Computed values

## TiMoN2 (P-6m2), (11-20) surface, 4.3 Å film
DFT (PBE) results
electron work function: 3.9 eV

## TiTaC2 (P4/mmm), Mn_Ti, substitution level 1/8
DFT (PBEsol) results
DOS within ~0.4 eV of E_F: 0.344 states/eV per atom
spin polarization near E_F: 0.88 %
total spin magnetic moment of the cell: 1.417 Bohr magnetons
largest atomic spin magnetic moment: 1.811 Bohr magnetons

## Ca4Ag2PbBi (R-3m), Zn_Ag, substitution level 1/8
DFT (PBE) results
substitution energy: 0.0 eV

## Co2CuAuIn3Al3 (Pm)
PET-OMat-S (machine-learned potential) results
ΔH_f: -0.1 eV/atom